compound; system; method; remark; result
indium gallium oxide (amorphous, 1 In per 2 Ga); pristine; HSE06 ΔSCF on r²SCAN geometries; "such values missed their lab check; a learned potential made the glass"; "shift in mean EB(O 1s) − EB(In 3d) with respect to crystalline In2O3, largest of 8 quenched samples 0.31 eV; 1σ scatter of the shift in mean BE(O 1s) − mean BE(In 3d) over 8 quenched structures 0.09 eV"
amorphous In-Ga-Zn-O (In:Ga:Zn = 2:1:1); pristine; LAK ΔSCF on r²SCAN geometries; "such values missed their lab check; a learned potential made the glass"; "shift in mean EB(O 1s) − EB(In 3d) with respect to crystalline In2O3, largest of 8 quenched samples 0.11 eV; 1σ scatter of the shift in mean BE(O 1s) − mean BE(In 3d) over 8 quenched structures 0.04 eV; change in the average core-level binding-energy difference O 1s minus Zn 2p from crystalline ZnO, average of 8 quenched samples -0.42 eV; change in the mean O 1s − Zn 2p binding-energy difference relative to crystalline ZnO, lowest of 8 quenched samples -0.54 eV; shift in mean EB(O 1s) − EB(Zn 2p) with respect to crystalline ZnO, largest of 8 quenched samples -0.21 eV; 1σ scatter of the shift in mean BE(O 1s) − mean BE(Zn 2p) over 8 quenched structures 0.1 eV"